monoclinic Sn<sub>3</sub>SeS<sub>3</sub> (space group P2<sub>1</sub>/m, monoclinic); r2SCAN+rVV10; elastic constant C<sub>11</sub>: 27.6 GPa; elastic constant C<sub>12</sub>: 22.1 GPa; elastic constant C<sub>13</sub>: 14.4 GPa; elastic constant C<sub>22</sub>: 84.4 GPa; elastic constant C<sub>23</sub>: 13.6 GPa; elastic constant C<sub>33</sub>: 43.1 GPa
CaMgAu6 (space group Pmm2); r²SCAN; elastic constant C<sub>11</sub>: 153 GPa; elastic constant C<sub>12</sub>: 93.3 GPa; elastic constant C<sub>13</sub>: 84.5 GPa; elastic constant C<sub>22</sub>: 117 GPa; elastic constant C<sub>23</sub>: 85.4 GPa; elastic constant C<sub>33</sub>: 140 GPa
orthorhombic ordered HgSe<sub>0.25</sub>S<sub>0.75</sub> (space group Pmn2<sub>1</sub>, orthorhombic); r2SCAN+rVV10; elastic constant C<sub>44</sub>: 10.8 GPa; elastic constant C<sub>55</sub>: 9.9 GPa; elastic constant C<sub>66</sub>: 11.6 GPa
orthorhombic SrCuAl<sub>2</sub> (space group Cmcm, orthorhombic); r²SCAN; elastic constant C<sub>44</sub>: 28.7 GPa; elastic constant C<sub>55</sub>: 62.7 GPa; elastic constant C<sub>66</sub>: 28.6 GPa
triclinic Ca<sub>4</sub>Al<sub>3</sub>CrSiBO<sub>14</sub> (space group P1, triclinic); r2SCAN+U; elastic constant C<sub>11</sub>: 177 GPa; elastic constant C<sub>12</sub>: 64.2 GPa; elastic constant C<sub>13</sub>: 61.0 GPa; elastic constant C<sub>22</sub>: 199 GPa; elastic constant C<sub>23</sub>: 84.7 GPa; elastic constant C<sub>33</sub>: 200 GPa
triclinic CoSn(SO<sub>4</sub>)<sub>2</sub> (space group P-1, triclinic); r2SCAN+U; elastic constant C<sub>44</sub>: 34.8 GPa; elastic constant C<sub>55</sub>: 30.0 GPa; elastic constant C<sub>66</sub>: 34.3 GPa; elastic constant C<sub>14</sub>: -0.5 GPa; elastic constant C<sub>15</sub>: 13.4 GPa; elastic constant C<sub>16</sub>: -11.8 GPa
CuO8W2Y (space group P-1); r²SCAN; elastic constant C<sub>44</sub>: 54.7 GPa; elastic constant C<sub>55</sub>: 58.5 GPa; elastic constant C<sub>66</sub>: 58.5 GPa; elastic constant C<sub>14</sub>: 11.4 GPa; elastic constant C<sub>15</sub>: 19.3 GPa; elastic constant C<sub>16</sub>: -10.6 GPa
cubic RhSbS (space group P2<sub>1</sub>3, cubic); r²SCAN; elastic constant C<sub>11</sub>: 269 GPa; elastic constant C<sub>12</sub>: 61.8 GPa; elastic constant C<sub>44</sub>: 68.7 GPa
Cs2Te2 (space group Pbam); r2SCAN+rVV10; elastic constant C<sub>44</sub>: 12.7 GPa; elastic constant C<sub>55</sub>: 10.7 GPa; elastic constant C<sub>66</sub>: 10.1 GPa
trigonal Nb<sub>3</sub>TeI<sub>4</sub>Cl<sub>3</sub> (space group P3m1, trigonal); r2SCAN+rVV10; elastic constant C<sub>11</sub>: 83.0 GPa; elastic constant C<sub>12</sub>: 21.7 GPa; elastic constant C<sub>13</sub>: 4.7 GPa; elastic constant C<sub>33</sub>: 28.5 GPa; elastic constant C<sub>44</sub>: 5.4 GPa; elastic constant C<sub>14</sub>: 0.1 GPa
TiTaS4 (space group C2/m); r2SCAN+rVV10; elastic constant C<sub>11</sub>: 47.0 GPa; elastic constant C<sub>12</sub>: 18.6 GPa; elastic constant C<sub>13</sub>: 30.7 GPa; elastic constant C<sub>22</sub>: 176 GPa; elastic constant C<sub>23</sub>: 24.8 GPa; elastic constant C<sub>33</sub>: 132 GPa
monoclinic ScZrFe<sub>2</sub>Si<sub>2</sub>C (space group Cm, monoclinic); r²SCAN; elastic constant C<sub>46</sub>: 2.7 GPa